DFT results

Within HSE06, Zn replacing Sn in L12 Pt₃Sn (Pm-3m) (25% Zn) is found to have a density of states within about 0.4 eV of the Fermi level of 0.412 states/eV per atom.

Within MACE-MPA-0 (machine-learned potential), CsRbC2O2 (Cmcm) is found to have a volume of 21.0 Å³ per atom.